Task: estimate the PBE result for ruthenium platinum nickel silicide (RuPtNi2Si4) (space group Pm).
Answer: V/N 13.4 Å³ per atom